Computed values

Calculations on a surface Si atom (bonded to 3 Co and 2 Si, and to Cl and Mo of the adsorbate; 0.1 Å above the adsorbate-free surface's top heavy atom) beside reacted MoCl5 (split into Cl3Mo (on Co and Si), Cl (on Co and Si) and Cl (on Si)) on pristine CoSi2(111) terminated by a complete Si–Co–Si triple layer (surface coverage 0.91 nm⁻²) with r2SCAN+rVV10 (remark: other products may be lower) yield a min. Si-Co bond distance of 2.19 Å, a maximum Si–Co bond length of 2.39 Å, a lower end of the Si–Si bond-length range of 2.57 Å, a maximum bond distance r_max(Si–Si) of 2.58 Å, a Si(surface)-Cl(adsorbate) bond distance of 2.20 Å and a Si(surface)-Mo(adsorbate) bond distance of 2.41 Å.